DFT results

At the DFT-PBE level, the (11-20) surface plane of InN<sub>4</sub>ScY<sub>2</sub> (R-3m, no. 166) (6.8 Å thin film) shows a valence band maximum below the vacuum level of 3.59 eV.
According to DFT-PBE, C<sub>2</sub>SiZr (P3m1, no. 156) has a formation energy per atom of -0.09 eV atom⁻¹.
According to AM05, the (001) surface plane of B27 SiTi (5.0 Å thin film) has a density of electronic states g(E) within roughly 0.2 eV on either side of the Fermi level of 1.218 states/eV per atom.
According to GFN1-xTB (tight binding), a neutral niobium vacancy (VNb) (site 1 of 3) in NbSSe (P-6m2, no. 187) (36 atoms per supercell) has a density of electronic states g(E) within roughly 0.4 eV on either side of the Fermi level of 1.106 states/eV per atom.
At the revPBE level, the (010) surface plane of Al<sub>4</sub>NbTi (Amm2, no. 38) (5.9 Å thin film) shows a vacuum work function of 3.82 eV.
At the DFT-PBEsol level, a two-dimensional structure of GaIn<sub>5</sub>Te<sub>6</sub> shows a formation energy per atom of -0.27 eV atom⁻¹.
According to MACE-MPA-0 (machine-learned potential), the (11-20) surface of InAlN2 (R3m) (6.7 Å film) has a γ<sub>surf</sub> of 1.34 J m⁻².
At the MACE-MPA-0 (machine-learned potential) level, the (110) surface plane of anatase-type O<sub>2</sub>Zr (I4<sub>1</sub>/amd, no. 141) (8.5 Å thin film) shows a γ<sub>surf</sub> of 1.31 J m⁻². In the lab, O2Zr (monoclinic, P21/c) shows a mean surface energy of 3.4 J/m² (surface enthalpy, anhydrous surface, averaged over facets, calorimetry on nanoparticles).